Computed values

r2SCAN with spin–orbit coupling predicts that Li4Ba3Sn8 in C2/m (remark: The undoped crystal's own electrons and holes change the coefficient by 10 μV/K or more up to 10²⁰ per cm³ at 300 K, up to 10²¹ at 600 K and up to 10²¹ at 900 K, and the second set's often at heavier doping and lower temperature too. Those values, of which some even have their sign reversed, hang on the overlap, and on giving electrons and holes the same relaxation time. r2SCAN can close a real gap. HSE06 gives these bands no gap) has a largest principal value of the undoped σ/τ tensor at 300 K of 90 ×10¹⁸ per Ω m s, a largest principal value of the undoped σ/τ tensor at 600 K of 94 ×10¹⁸ per Ω m s, a largest principal value of the undoped σ/τ tensor at 900 K of 100 ×10¹⁸ per Ω m s, an undoped σ/τ along the second-best conducting axis at 300 K of 38 ×10¹⁸ per Ω m s, an undoped σ/τ along the second-best conducting axis at 600 K of 37 ×10¹⁸ per Ω m s and an undoped σ/τ along the second-best conducting axis at 900 K of 39 ×10¹⁸ per Ω m s. r2SCAN with spin–orbit coupling predicts that Ca<sub>3</sub>Mg<sub>2</sub>Cu<sub>2</sub>As<sub>4</sub> in P-3m1 (remark: The undoped crystal's own electrons and holes change the coefficient by 10 μV/K or more up to 10¹⁸ per cm³ at 600 K and up to 10¹⁹ at 900 K, and the second set's often at heavier doping and lower temperature too. Those values hang on the gap, and on giving electrons and holes the same relaxation time. r2SCAN usually makes a gap too narrow. HSE06 gives these bands a gap of 0.87 eV) has a ratio of electrical conductivity to relaxation time at 300 K without doping of 0.00011 ×10¹⁸ per Ω m s, a ratio of electrical conductivity to relaxation time at 600 K without doping of 0.050 ×10¹⁸ per Ω m s and a ratio of electrical conductivity to relaxation time at 900 K without doping of 0.50 ×10¹⁸ per Ω m s. r2SCAN with spin–orbit coupling predicts that α-Hg<sub>2</sub>MoO<sub>4</sub> has a ratio of electrical conductivity to relaxation time at 900 K without doping of 0.00010 ×10¹⁸ per Ω m s. HSE06 with spin–orbit coupling gives LaMg<sub>3</sub>Sb<sub>3</sub> in R-3 a ratio of electrical conductivity to relaxation time at 600 K without doping of 0.00072 ×10¹⁸ per Ω m s and a ratio of electrical conductivity to relaxation time at 900 K without doping of 0.028 ×10¹⁸ per Ω m s. r2SCAN with spin–orbit coupling predicts that PtSe<sub>4</sub> in P2<sub>1</sub>/c (remark: The undoped crystal's own electrons and holes change the coefficient by 10 μV/K or more up to 10²¹ per cm³ at 300 K, up to 10²¹ at 600 K and up to 10²¹ at 900 K, and the second set's often at heavier doping and lower temperature too. Those values, of which some even have their sign reversed, hang on the overlap, and on giving electrons and holes the same relaxation time. r2SCAN can close a real gap. HSE06 gives these bands no gap) has a relaxation-time-normalized conductivity at 300 K (undoped, third-highest principal value) of 33 ×10¹⁸ per Ω m s, a relaxation-time-normalized conductivity at 600 K (undoped, third-highest principal value) of 34 ×10¹⁸ per Ω m s and a relaxation-time-normalized conductivity at 900 K (undoped, third-highest principal value) of 35 ×10¹⁸ per Ω m s. r2SCAN with spin–orbit coupling gives Ag<sub>2</sub>GeS<sub>3</sub> in Imm2 (remark: The undoped crystal's own electrons and holes change the coefficient by 10 μV/K or more up to 10¹⁹ per cm³ at 300 K, up to 10²⁰ at 600 K and up to 10²⁰ at 900 K, and the second set's often at heavier doping and lower temperature too. Those values, of which some even have their sign reversed, hang on the gap, and on giving electrons and holes the same relaxation time. r2SCAN usually makes a gap too narrow. HSE06 gives these bands a gap of 0.80 eV) a ratio of electrical conductivity to relaxation time at 300 K without doping of 0.094 ×10¹⁸ per Ω m s, a ratio of electrical conductivity to relaxation time at 600 K without doping of 0.91 ×10¹⁸ per Ω m s and a ratio of electrical conductivity to relaxation time at 900 K without doping of 2.5 ×10¹⁸ per Ω m s. r2SCAN with spin–orbit coupling predicts that C<sub>7</sub>H<sub>2</sub>Ag<sub>2</sub>O<sub>6</sub> in C2/c has a ratio of electrical conductivity to relaxation time at 900 K without doping of 6.2e-05 ×10¹⁸ per Ω m s. HSE06 with spin–orbit coupling gives Bi2SeS2 in Immm an undoped electrical conductivity over relaxation time along the a axis at 300 K of 0.00035 ×10¹⁸ per Ω m s, an undoped electrical conductivity over relaxation time along the a axis at 600 K of 0.072 ×10¹⁸ per Ω m s, an undoped electrical conductivity over relaxation time along the a axis at 900 K of 0.66 ×10¹⁸ per Ω m s, a conductivity-to-relaxation-time ratio (undoped, b direction, 300 K) of 0.0017 ×10¹⁸ per Ω m s, a conductivity-to-relaxation-time ratio (undoped, b direction, 600 K) of 0.23 ×10¹⁸ per Ω m s and a conductivity-to-relaxation-time ratio (undoped, b direction, 900 K) of 1.6 ×10¹⁸ per Ω m s.